Simulation summary

## LaScCu2 (space group P4/mmm)
r²SCAN results
formation energy: -0.17 eV/atom

## InAs–GaAs alloy (47% GaAs) doped with Be to 10^18.8 cm⁻³, grown at 900 °C, anion share 1 and a hydrogen partial pressure of 10^−1 bar, with a post-growth anneal at 400 °C
VASP (PBEsol) results
remark: in holes, at the solubility limit
base-10 logarithm of the doping limit per cm³: 20.30